Calculated properties

Formula & System & Theory & Remark & ¹¹⁵In quadrupole coupling C_Q (eQV_zz/h) [MHz] & EFG asymmetry parameter η \\
\hline
low-density a-InGaZnO$_{4}$ (ρ = 5.53 g/cm³) & In atom (bonded to 4 O and 1 H; to 5 O without the defect; 1.90 Å from the defect) at an O vacancy holding one H (charge -1; as H on metal; the missing O was bonded to 1 In and 2 Ga; nearest metals Ga at 1.6 Å, In at 2.1 Å, Ga at 2.5 Å, Zn at 3.4 Å and In at 3.5 Å) & r2SCAN meta-GGA & such values missed their lab check, which had only other elements; a learned potential made the glass; metals trap two of the electrons, and in HSE06 such forms are almost never as stable as charge +1; includes a lasting rearrangement of the glass & 186 & 0.76 \\